Computed values

RPBE ΔSCF on r²SCAN+rVV10 geometries run on bare Ru(0001), surface Ru atom (bonded to 9 Ru, and to F of the adsorbate; level with the adsorbate-free surface's top heavy atom; one of 3 alike) beside adsorbed atomic F, coverage 0.99 per nm² (remark: its lab check passed, but had no case like this) finished: ruthenium 3d5/2 electron binding energy below the Fermi level after calibration against a single experimental peak = 279.74 eV, ΔBE(Ru 3d5/2) vs. the substrate peak = -0.26 eV